Calculated properties

Q: What does r²SCAN molecular dynamics give for the recoil ejection of O from the surface of TiN(100) with each replaced N exchanged for 2 O, 5.6 per nm², starting from the bare surface (PKA: O with 4 O–Ti bonds to the surface, depth from topmost atom: 2.09 Å, direction: outward normal, cell: 0.71 nm², temperature: 0 K) (remark: not checked against measurements; from the kinematics of one elastic head-on hit from behind, so not a sputtering threshold)?
A: The minimum incident He ion energy to reach the recoil threshold is 16.5 eV, the minimum incident Ne ion energy to reach the recoil threshold is 10.7 eV, the minimum incident Ar ion energy to reach the recoil threshold is 13.0 eV, the minimum incident Kr ion energy to reach the recoil threshold is 19.7 eV, the minimum incident Xe ion energy to reach the recoil threshold is 27.3 eV and the electron beam energy at the knock-on threshold is 72.1 keV.